Simulation summary

[r2SCAN+rVV10] a single Co adatom on Cu(111) with Al in a quarter of its top layer (remark: the added element's arrangement is assumed): minimum adatom–Cu distance at the TS of the lowest-barrier hop = 2.28 Å, adatom height at the transition state of the easiest hop, relative to the clean surface's outermost atom = 1.72 Å, Bader charge in the transition state (TS) of the easiest hop = -0.12 e, absolute Hirshfeld spin moment of the adatom at the saddle point of the easiest hop = 2.10 μB